- antiperovskite Yb3PbO: HSE calculated band gap with SOC 0.08 eV
- ordered RuTe0.5Se1.5 in Pm, No. 6: HSE calculated band gap with SOC 0.07 eV
- Ca2NiPt4Ge3 in P-4m2, No. 115: r²SCAN calculated band gap with SOC 0.00 eV
- Mn2TeSe3 in P-3m1: r2SCAN+rVV10 calculated band gap with SOC 0.00 eV
- Mn2NiAuN in P4/mmm, No. 123: r²SCAN calculated band gap with SOC 0.00 eV
- KZnSnTe3 in P2_1/m, No. 11: r2SCAN+rVV10 calculated band gap with SOC 0.00 eV
- CaZnPb in P6_3/mmc, No. 194: r²SCAN calculated band gap with SOC 0.00 eV
- ScTe2 in C2/m, No. 12: HSE calculated band gap with SOC 0.00 eV
- IrPt2Zn3 in Cmmm, No. 65: r²SCAN calculated band gap with SOC 0.00 eV
- SrCaSb2As2 in Pm, No. 6: HSE calculated band gap with SOC 0.00 eV
- PtAuGa in Imm2: r²SCAN calculated band gap with SOC 0.00 eV
- Ba12Pt5In in C2/m, No. 12: r2SCAN+rVV10 calculated band gap with SOC 0.00 eV
- BiSb in Pmma: HSE calculated band gap with SOC 0.00 eV
- BaZnInBi2 in C2/m: r2SCAN+rVV10 calculated band gap with SOC 0.00 eV
- Tl3Ce2MnS6 in C2/m: r2SCAN+rVV10 calculated band gap with SOC 0.00 eV
- MgSbBr6 in R-3m, No. 166: r2SCAN+rVV10 calculated band gap with SOC 0.00 eV
- Cr2FeIr8 in C2/m: r²SCAN calculated band gap with SOC 0.00 eV
- Pt5AlP in P4/mmm, No. 123: HSE calculated band gap with SOC 0.00 eV
- InAlO2 in R-3m: HSE calculated band gap with SOC 0.38 eV, calculated lowest direct energy gap with spin–orbit effects 0.38 eV
- Ba3PdPt in C2/m, No. 12: r²SCAN calculated band gap with SOC 0.00 eV
- PdTeSe in Pmn21: r²SCAN calculated band gap with SOC 0.00 eV
- Mg6PdBi2 in P-62m, No. 189: r²SCAN calculated band gap with SOC 0.00 eV
- BaAuGe in P213: r²SCAN calculated band gap with SOC 0.00 eV
- ordered NbW0.5Mo0.5 in P4/mmm, No. 123: r²SCAN calculated band gap with SOC 0.00 eV
- AgGeTe2 in Pmn2_1, No. 31: HSE calculated band gap with SOC 0.00 eV
- Ba2Bi in Pnma, No. 62: r2SCAN+rVV10 calculated band gap with SOC 0.00 eV
- SrAu5Ge2 in Immm, No. 71: r²SCAN calculated band gap with SOC 0.00 eV
- La2MgPt4Zn3 in P-4m2, No. 115: r²SCAN calculated band gap with SOC 0.00 eV
- V2SnC in R-3m: r²SCAN calculated band gap with SOC 0.00 eV
- La2ThRe2N6 in I4/mmm, No. 139: HSE calculated band gap with SOC 0.00 eV
- Fr4RbHg3F12 in Im-3m, No. 229: r²SCAN calculated band gap with SOC 0.00 eV
- Ba12CuAu5 in C2/m, No. 12: r2SCAN+rVV10 calculated band gap with SOC 0.00 eV